Calculated properties

We ran r²SCAN+rVV10 on the band of the skeletal bend at C bonded to three C and Ru (the higher in wavenumber of 2 such; one mode per cell) at the reacting site after the step N-H* + Ru(EtCp)(dmpd) → N-Ru(EtCp)* + Hdmpd (dmpd = 2,4-dimethylpentadienyl) on β-Si3N4(0001) with 6.0 NH2/nm² and 6.0 NH/nm² (1.5 nm² cell) (remark: not checked against measurements; the product may have lower forms) and found that its absolute IR intensity A per cell (E-field perpendicular to the surface) is 0.8 km/mol.

When thermal ALD of Co on Co(0001) from Co(tmeda)Cl2, then chd (doses: 10 Pa for 2 s then 100 Pa for 10 s, with 5 s purges, chd: 1,3-cyclohexadiene, tmeda: tetramethylethylenediamine) is calculated with a mean-field microkinetic model on RPBE//rev-vdW-DF2 (worse than guessing on published processes) (remark: this model missed its lab check; the model has no sink for the precursor's carbon, so any that stays limits growth; saturation is unsure, as dense layers rebuild the surface; no growth of Co; that may be false, as this functional puts deposition too far uphill), the net areal density of Co atoms added per cycle at 200 °C is 0.00 atoms/nm² and the net areal density of Co atoms added per cycle at 300 °C is 0.00 atoms/nm².

We ran r²SCAN+rVV10 on the reaction OH* + phenol → OPh* + H2O (surface group's replacement) on hydroxylated β-Ga2O3(010), with 5.8 terminal OH and 5.8 bridging OH per nm² (1.37 nm² cell) (remark: not checked against measurements; the barrier may be largely the molecule's release from another site) and found that its activation energy with respect to the adsorbed reactant is 0.61 eV, its apparent barrier referenced to separated reactants is -0.50 eV, its backward barrier from the adsorbed products is 0.21 eV and its E_a,overall incl. desorption (largest energy increase from any state to a later one) is 0.92 eV.

We ran one-shot HSE06 on r²SCAN+rVV10 orbitals and geometries on a free-standing (-111) slab of monoclinic (P21/c) Hf0.5Zr0.5O2 with 6 cation layers (Hf and Zr in alternate planes, bare, doped with 2 Nd for Hf and 1 O vacancy per 44 Å² cell, dopants in the second cation layer) (remark: not checked against measurements; includes a move of the O vacancy to the surface; the k-mesh can miss a band edge; 4f levels left out) and found that its IE (dopant-side face) is 7.41 eV, its ionization energy at the surface far from the dopants is 7.57 eV, its electron affinity (E_vac − E_C), near-dopant face is 2.16 eV, its E_EA at the face opposite the dopant side is 2.32 eV and its theoretical band gap (counting any surface states) is 5.25 eV.

We ran binary-encounter-Bethe (BEB) theory on G0W0 levels//ωB97X-D3(BJ) on gaseous CoBr(CO)3 (name: bromotricarbonylcobalt) (remark: not checked against measurements; a ground state's spin is unsure) and found that its 10 eV total electron ionisation (EI) cross-section is 0.264 Å², its 12 eV total electron ionisation (EI) cross-section is 1.17 Å², its 15 eV total electron ionisation (EI) cross-section is 2.56 Å², its 20 eV total electron ionisation (EI) cross-section is 5.11 Å², its 30 eV total electron ionisation (EI) cross-section is 9.89 Å² and its 50 eV total electron ionisation (EI) cross-section is 14.4 Å².

When the scandium–vacancy complex (Sc_Al–v_Al) in wurtzite AlN (charge -1, spin 1, about Cs symmetry) is calculated with DD-PBE0 on HSE06 geometries, the summed spin population Σρ(Al) is 0.01 electrons, the summed spin population Σρ(N) is 1.98 electrons and the summed spin population Σρ(Sc) is 0.00 electrons.

When the reaction Rh(cod)(Cp)* + H* → Rh(cod)* + CpH* on Rh(100) (cod: 1,5-cyclooctadiene) is calculated with RPBE//rev-vdW-DF2 (remark: the path may rise further; only an estimate, as no saddle converged), the energy barrier measured from the isolated adsorbed reactants is 0.20 eV.

When the etch step (*O)2SiF2 + HF(g) + NH3(g) → (*O)SiF3 + *OH + NH3(g) (HF breaking the Si-O back bond, with NH3 as the proton's relay; once the site has reacted with 1 HF) on amorphous SiO2 with an areal fluorine density of 4.1 atoms/nm² (at the Si that starts bonded to F at 1.56, F at 1.57, O at 1.60 and O at 1.60 Å, whose 1.60 Å bond breaks, 1.45 nm² cell) is calculated with HSE06-D3(BJ)//r²SCAN+rVV10 with a ωB97M-V cluster correction (remark: r2SCAN+rVV10 missed its lab check on barriers; one patch of a glass that a learned potential made; one site of one small amorphous model; the surface is metastable, as it has a lower form), the activation energy, E_a, relative to an intermediate is 0.37 eV, the ΔE‡ measured from the separated reactants is -0.93 eV, the reverse energy barrier ΔE‡ relative to an intermediate is 0.50 eV and the effective activation energy E_a,eff (largest rise from any state to any subsequent state, desorption included) is 0.80 eV.

We ran PW6B95-D3(BJ)//ωB97X-D3(BJ) on In(CH3)2F + HF → In(CH3)F2 + CH4 (gas-phase protonolysis) and found that its Δ_rH(298 K) is -81.9 kJ mol⁻¹.

When O_i near the a-ZrO2/a-Al2O3 interface (5.3 Å into the amorphous ZrO2 from interface 1, bonded to 1 O + 2 Zr at charge +2, bonded to 3 Zr at charge -2) is calculated with TASK (remark: one site in one model; not converged with the cell's size; its depth differs with its charge; the same calculation in HSE06 missed its lab check), the U_eff = E(q+1) + E(q−1) − 2E(q) at q = 0 is 0.58 eV and the U_eff = E(q+1) + E(q−1) − 2E(q) at q = -1 is -1.17 eV.

We ran r²SCAN+rVV10 on the antipolar Pbca phase of Hf0.25Zr0.75O2 with Y substituted on 6.25% of the cation sites and 1.56% of the O sites vacant for charge compensation (stress-free, one quasi-random Zr23Hf7Y2O63 cell) and found that its shortest edge length of the pseudo-cubic unit cell is 5.039 angstrom, its middle pseudocubic lattice parameter is 5.103 angstrom and its pseudocubic long-axis length is 5.263 angstrom.

We ran HSE06 on the calcium–tin complex (Ca_Hf–Sn_Hf) in monoclinic HfO2 (space group P21/c) (charge -1, spin 1/2, about C1 symmetry, nucleus: O with 3 Hf at 2.05 to 2.13 Å, 4.93 Å from the atom with the most spin) (remark: this charge is never the stable one; the sign means little, as η is near 1) and found that its ¹⁷O C_Q is -0.71 MHz and its EFG asymmetry (V_xx − V_yy)/V_zz is 0.98.

We ran HSE06 on substitutional sodium on the antimony site in stibnite (Sb2S3) (on the 4c site with 6 S neighbours at a mean 2.84 Å) and found that its nearest-neighbour Na–S distance, charge state +2 is 2.69 angstrom, its Na displacement from the ideal lattice site, charge state +2 is 1.70 angstrom, its nearest-neighbour Na–S distance, charge state 0 is 2.80 angstrom, its Na displacement from the ideal lattice site, charge state 0 is 0.69 angstrom, its nearest-neighbour Na–S distance, charge state -2 is 2.80 angstrom and its Na displacement from the ideal lattice site, charge state -2 is 0.28 angstrom.

We ran HSE06 on a phosphorus-on-gallium antisite defect in zinc-blende GaP (space group F-43m) (charge -1, spin 1/2, about C3v symmetry, nucleus: Ga with 4 P at 2.35 to 2.37 Å, 3.11 Å from the atom with the most spin, mean of 3 alike) (remark: the isotropic part lacks core polarization) and found that its gallium-69 hyperfine parameter along the principal axis of weakest coupling is -18.8 MHz, its middle principal value of A(⁶⁹Ga) by magnitude is -20.9 MHz and its ⁶⁹Ga A-tensor eigenvalue of largest magnitude is -24.9 MHz.

When substitutional arsenic on the sulfur site in galena (PbS) (space group Fm-3m) is calculated with r²SCAN+rVV10 with HSE06 band edges (remark: this method missed its lab check), the highest stable charge state is 0.00 e and the lowest stable charge state is -1 e.

We ran PBEsol on r²SCAN geometries on tungsten diffusion via vacancies in AlRu (space group Pm-3m) (starting from W on Ru's site and a vacancy of Ru, whose lowest pair has W moved to Al's site, rich limits set by the pure elements or spontaneous vacancies, ignoring other compounds) (remark: the same calculation in r2SCAN missed its lab check; an upper bound; diffusion in real samples may be far faster) and found that its Q with thermal equilibrium vacancies (Ru-rich limit) is 3.79 eV and its Q with thermal equilibrium vacancies (Al-rich limit) is 2.54 eV.

We ran transition-state theory on RPBE with PBEsol's prefactor on a single Pt adatom at a B step (with a triangular microfacet) of Ru(0001) (remark: the same calculation in r2SCAN+rVV10 missed its lab check on barriers; the prefactor is assumed, and may be tenfold off) and found that its single-path rate of adatom descent at the step via atomic exchange at 25 °C is 0.0022 s⁻¹, its single-path rate of adatom descent at the step via atomic exchange at 100 °C is 2.3 s⁻¹, its single-path rate of adatom descent at the step via atomic exchange at 250 °C is 6000 s⁻¹ and its single-path rate of adatom descent at the step via atomic exchange at 400 °C is 470000 s⁻¹.

When the aqueous cleavage of the Si-N bond of Si(OSi(OH)3)(OH)2-NHSiH3 (a cluster model of nitride with silica on it) by water (helped by NH3) (3 further explicit waters, etchant at 1 mol/L, associative path) is calculated with ωB97M-V/SMD//B3LYP-D4 (remark: this method missed its lab check), the G_rel of the reactant complex (RC) at 25 °C, with the infinitely separated reactants set to zero is 12.4 kJ mol⁻¹, the free energy of TS1 (Si–O formation with H transfer) relative to the isolated reactants at 25 °C is 51.8 kJ mol⁻¹, the ΔG of the first intermediate (adduct) vs. separated reactants at 25 °C is 33.5 kJ mol⁻¹, the G(TS2) − G(separated reactants) for H transfer at 25 °C is 59.2 kJ mol⁻¹, the G(INT2, adduct) − G(separated reactants) at 25 °C is 20.4 kJ mol⁻¹ and the ΔG of the product complex vs. separated reactants (25 °C) is -15.5 kJ mol⁻¹.

We ran PBEsol on HSE06 geometries on the gold–gallium complex (Au_Si–Ga_Si) in diamond cubic Si (space group Fd-3m) (charge -1, spin 1/2, about Cs symmetry, nucleus: Au with 3 Si at 2.36 to 2.39 Å and 1 Ga at 2.65 Å, part of the defect, 2.39 Å from the atom with the most spin) (remark: transition-metal guests' couplings missed their lab check; the orbital term is left out, and may be large) and found that its isotropic hyperfine parameter a for ¹⁹⁷Au is -14.4 MHz and its gold-197 anisotropic hf parameter b (A∥ = a + 2b) is 15.5 MHz.

We ran a mean-field microkinetic model on rev-vdW-DF2 (worse than guessing on published processes) on the CoCp(CO)2/SiH3N(CH3)2 thermal ALD process for CoSi2 on Co/Si-terminated CoSi2(110) (doses: 10 Pa for 2 s then 100 Pa for 10 s, with 5 s purges) (remark: this model missed its lab check; the precursor already loosens a ligand as it lands; the model has no sink for the precursor's carbon, so any that stays limits growth; no growth of CoSi2, with solid C favoured; that may be false, as this functional puts deposition too far uphill) and found that its net areal density of Co atoms added per cycle at 400 °C is 0.00 atoms/nm² and its net areal density of Si atoms added per cycle at 400 °C is 0.00 atoms/nm².

When diffusion of interstitial cadmium in Ta2N (space group P-31m) is calculated with r2SCAN, the Bader charge of Cd in the lowest-energy configuration is -0.94 e, the magnetic moment of the cadmium atom in the minimum-energy configuration is 0 μB, the relaxation volume in the lowest-energy state is 24.5 Å3, the d_min(Cd-Ta) in the lowest-energy configuration is 2.45 angstrom and the d_min(Cd-N) in the lowest-energy configuration is 3.17 angstrom.

We ran transition-state theory on r²SCAN+rVV10 on the reaction Ge2H6(g) + H* → GeH3* + GeH4(g) (exchange with a surface group; the molecule's Ge atom gives one of its own H atoms to the leaving group, and takes the surface's) at a surface Sn atom next to Ge on Ge(001)-(2×1)-H surface (2.56 nm² cell) (remark: not checked against measurements; a lower path may exist) and found that its lg(r/s⁻¹) per free surface site, gas → TS, 1 Torr, 300 °C is -8.3, its lg(r/s⁻¹) per free surface site, gas → TS, 1 Torr, 400 °C is -6.6, its lg(r/s⁻¹) per free surface site, gas → TS, 1 Torr, 500 °C is -5.3, its base-10 logarithm of the rate constant (s⁻¹) at 300 °C, with the adsorbed state as the initial state is 0.1, its base-10 logarithm of the rate constant (s⁻¹) at 400 °C, with the adsorbed state as the initial state is 2.2 and its base-10 logarithm of the rate constant (s⁻¹) at 500 °C, with the adsorbed state as the initial state is 3.7.

We ran r²SCAN ΔSCF on r²SCAN+rVV10 geometries on a C atom (in C4H13AlNO; bonded to 3 H and C) of the adsorbed product of the step O-AlH2(NEtMe2)* + H2O → O-AlH(OH)(NEtMe2)* + H2 (earlier: AlH3(NEtMe2) binds at O-H and loses H as H2) on hydroxylated α-Al2O3(0001) termination with 15.3 μ-OH/nm² (coverage 0.73 per nm²) (remark: its lab check passed, but had no case like this; the product may have lower forms) and found that its BE(C 1s) relative to E_vac of the surface prior to adsorption (single-line experimental calibration) is 289.14 eV.

We ran RPBE on Sn-doped Σ7 (321)[-111] symmetric tilt grain boundary in fcc Ir (one solute atom per 0.83 nm²) (remark: only its sign in r2SCAN was checked against measurements) and found that its Rice-Wang ΔW_sep per solute, most favorable free-surface site on either side of the fracture (< 0 embrittling) is -2.28 eV.